Calculations on thermal ALD of MoSi2 on Mo/Si-terminated tetragonal MoSi2(110) from Mo((CH3)3CN)2(N(CH3)2)2, then SiH3CH3 (doses: 10 Pa for 2 s then 100 Pa for 10 s, with 5 s purges) with a mean-field microkinetic model on rev-vdW-DF2 (worse than guessing on published processes) (remark: this model missed its lab check; growth from the precursor alone may be false; the model has no sink for the precursor's carbon, so any that stays limits growth; no growth of MoSi2, with solid C favoured; that may be false, as this functional puts deposition too far uphill) yield a net Mo growth per cycle (400 °C) of 0.00 atoms/nm² and a net Si growth per cycle (400 °C) of 0.00 atoms/nm².